Compound, Space group, Case, Method, Remark, Result
interstitially incorporated Rh in amorphous AlN, -, "charge state 0, averaged over the lowest-energy site in each cell", HSE06 on r²SCAN geometries, not checked against measurements; a learned potential made the glass, solution energy relative to a free rhodium atom -3.14 eV
diamond cubic Si, -, "defect pair of a substitutional gold atom and the sodium interstitial, charge -1, spin 1/2, about C1 symmetry, nucleus: Si with 3 Si at 2.32 to 2.40 Å, 1 Au at 2.46 Å and 1 Na at 2.76 Å, 3.85 Å from the atom with the most spin", DD-PBE0 on HSE06 geometries, "rough, as it's sensitive to the k-mesh; the isotropic part lacks core polarization", isotropic part of the ²⁹Si hyperfine tensor -30.5 MHz; ²⁹Si dipolar hyperfine coupling T (A∥ = a_iso + 2T) -7.83 MHz
bixbyite-structure In2O3(111) surface hydroxylated with 3.4 bridge-bonded OH per nm², -, "reaction O-H* + InMe2(dmp) → O-InMe2* + NMe2Pr (first ligand exchange; dmp = 3-dimethylaminopropyl), cell cross-section 1.78 nm² parallel to the surface", rev-vdW-DF2//r²SCAN+rVV10, "r2SCAN+rVV10 missed its lab check on barriers; a higher saddle may lie on the way; the path ends above the lowest product, and the step's own rise may be far lower", "overall activation energy, largest rise from any state to a later one, with desorption included 0.82 eV"
amorphous In-Ga-Zn-O (In:Ga:Zn = 1:3:2), -, "Ga atom (bonded to 4 O; 3.68 Å from the defect) at an O vacancy with one H 2.5 Å away (charge -1; as H on metal; the missing O was bonded to 2 In, 1 Ga and 1 Zn; the metals nearest to the vacant site are In at 1.8 Å, In at 1.9 Å, Ga at 2.3 Å, Zn at 2.5 Å and Zn at 3.7 Å)", DFT (r2SCAN), "not checked against measurements; a learned potential made the glass; metals trap two of the electrons, and in HSE06 such forms are almost never as stable as charge +1; without the cell's charged background, about 0.2 eV higher per unit of positive charge; with the core hole its sign may differ", "Ga 1s XPS binding energy shift (initial-state approximation) referenced to the mean of all Ga sites in the defect-free film 0.32 eV; initial-state contribution to the Ga 1s binding energy shift, referenced to the same atom with no defect present 0.22 eV"
amorphous In-Ga-Zn oxide (In:Ga:Zn = 1:1:4), -, "O atom (bonded to 2 In and 2 Zn; 2.92 Å from the defect) at interstitial H (charge -1; as H on metal; nearest metals Zn at 1.6 Å, Zn at 1.7 Å, Ga at 3.0 Å, Ga at 3.1 Å and Zn at 3.6 Å)", DFT (r2SCAN), "not checked against measurements; a learned potential made the glass; usually not the lowest form at this charge; without the cell's charged background, about 0.2 eV higher per unit of positive charge; with the core hole its sign may differ", "O 1s XPS binding energy shift (initial-state approximation) referenced to the mean of all O sites in the defect-free film 0.11 eV; initial-state contribution to the O 1s binding energy shift, referenced to the same atom with no defect present -0.01 eV"
[Cd(C4H5O6)(H2O)6]⁺ in aqueous solution, -, "capped trigonal prismatic, singlet, ligand bound by 1 carboxyl O, protonated at alcohol O ×2 and carboxyl O; ligand, in any protonation state: L-tartrate", ωB97M-V/SMD//B3LYP-D4 with 12 explicit outer waters, -, summed IAO partial charge of the outer waters 0.45 e
ZnInGaO4, R3m, "B on Ga's site, ordered model, charge +2, B relaxed off the site, no free-carrier scattering, 1e20 defects/cm³", HSE06 (partly with r²SCAN force constants) + T-matrix and Boltzmann transport, "the same calculation in r2SCAN missed its lab check on dopants that give free carriers; the real, disordered material conducts heat much less well", average phonon-defect scattering rate at 1.5 THz due to the mass difference only 0.32 ns⁻¹; average phonon-defect scattering rate at 3 THz due to the mass difference only 1.0 ns⁻¹; average phonon-defect scattering rate at 4 THz due to the mass difference only 3.5 ns⁻¹
4H-SiC, P63mc, "defect pair of a substitutional scandium impurity at the silicon site and a carbon vacancy, 4H polytype, charge -2, spin 1/2, on the hexagonal site of C and the quasi-cubic site of Si, about Cs symmetry, nucleus: Si with 4 C at 1.88 to 1.89 Å, 5.15 Å from the atom with the most spin, mean of 2 alike", r²SCAN on HSE06 geometries, -, Voronoi atomic spin population ρ 0.022 electrons
BN, -, "B recoil, hexagonal BN structure, bonded to 3 N, 192-atom cell at 0 K, at r2SCAN+rVV10's lattice, kicked about 3° off [10-10], 59° from pointing at a bonded neighbour, on a line that passes 0.1 Å from the N atom 2.9 Å ahead, one trajectory after a recoil of 67.5 eV", RPBE on r²SCAN geometries, not checked against measurements, stored defect energy after relaxation 8.90 eV
Ru, P63/mmc, "cleavage along a (0001) plane doped with Ta at Ru sites, Ta at the cleaved surface after relaxation, Ta areal density 5.26 nm⁻², i.e. 1 per 3 in-plane primitive cells, uncharged cell, interlayer spacing 2.13 Å at the cut", DFT (r2SCAN), -, E_vac − EF (of the face with Ta) 4.9 eV
HfZrO4 (hafnium zirconium oxide), Pc, "defect pair of a substitutional tungsten impurity at the hafnium site and the hydrogen interstitial, M_tot = 2 μ_B at q = +1, M_tot = 1 μ_B at q = 0, metastable state at q = 0", DD-r²SCAN, "a lower electronic state was found; from an extrapolated curve; such barriers missed their lab check, and real ones can be far lower", "classical electron-capture energy barrier from the crossing of the configuration-coordinate curves, initial charge +1 0.01 eV"
Ti2N, P42/mnm, interstitial Sb, DFT (r2SCAN), -, "Sb site moment, m(Sb) 0 μB; Ω_rel 21.7 Å3; minimum Sb-Ti distance 2.38 angstrom; minimum Sb-N distance 2.81 angstrom"